Computed values

RPBE//rev-vdW-DF2 run on H scission step BH2OC(CF3)(CHC(CF3)(O))* → BHOC(CF3)(CHC(CF3)(O))* + H* on the (211) facet of Rh (remark: not checked against measurements) finished: Δ_rE for separately adsorbed species = -0.50 eV
HSE06 ΔSCF on r2SCAN geometries run on amorphous InGaZnO4, Ga atom (neighbours O at 1.89, 1.94, 1.97 and 1.97 Å; H at 1.69 Å; nearest metal In at 3.00 Å; 1.69 Å from the defect) at an O vacancy holding one H (charge +1; as H on metal; the missing O was bonded to 2 In, 1 Ga and 1 Zn; nearest metals Ga at 2.0 Å, In at 2.3 Å, Zn at 2.3 Å, In at 2.4 Å and Zn at 3.3 Å) (remark: not checked against measurements; a learned potential made the glass; without the cell's charged background, about 0.2 eV higher per unit of positive charge) finished: Ga 2p core-level binding energy shift relative to the Ga average in the defect-free film = 0.46 eV